First-principles data

- first reaction intermediate formed when the HF$_2$⁻ ion cleaves the Sc-N bond of ScCl$_2$(H$_2$O)-NHSc(OH)$_2$(H$_2$O) (a model cluster for ScN) in aqueous solution, 3 further explicit waters, etchant at 1 mol/L, a path on which the metal first binds the new group; at this point: with the bond whole and a new group other than water on the metal: B3LYP-D4/C-PCM Sc–N distance to the leaving group 2.212 Å, new-bond length d(Sc–F) 1.938 Å, ∠(new bond, bond to LG) 95 °
- transition state of OH⁻-mediated Sc-N bond scission in ScF$_2$(H$_2$O)-NHSc(OH)$_2$(H$_2$O) (a ScN cluster model) in aqueous solution, 3 further explicit waters, etchant at 1 mol/L, hydrolysis; at this point: Sc-N breaks and H transfer: B3LYP-D4/C-PCM Sc–N distance to the leaving group 2.786 Å, imaginary frequency (absolute value) 142 cm-1